- Bi1 Cs1 F6 Hg1 (P3): SevenNet-l3i5 (machine-learned potential) lowest optical phonon at the zone centre (negative if imaginary) 34.65 cm⁻¹
- In4 Ni1 Pd1 (P4/mmm): MS2 energy of mixing from PdIn2 and NiIn2 in the Fm-3m structure 2.985 meV/atom
- MgCu2SnTe4 (I-42m): PET-OMAD-S (machine-learned potential) shear modulus (Hill average) 15.94 GPa, Young's modulus (Hill average) 42.88 GPa, elastic constant C11 58.39 GPa, elastic constant C12 40.48 GPa, elastic constant C13 39.33 GPa, elastic constant C33 60.80 GPa
- La2 Ni1 Zn1 (R3m): DFT-HSE06 (remark: doubtful: it relaxed to a cell whose proportions differ from the given one's by over 8%) volume 28 Å³/atom